Simulation summary

ordered Cd₀.₇₅Zn₀.₂₅Te (P3m1, No. 156)
functional: PET-OMat-S (machine-learned potential)
incompressibility: 36 GPa